Simulation summary

crystal  space group  system  functional  magnetization M [Bohr magnetons per atom]
LiNbO3-type LiUO3  -  (11-20) surface, 10.8 Å slab  DFT (r2SCAN)  0.20
trigonal Fe7GaAl4  P-3m1  (10-10) surface, 10.5 Å slab  DFT (LDA)  1.11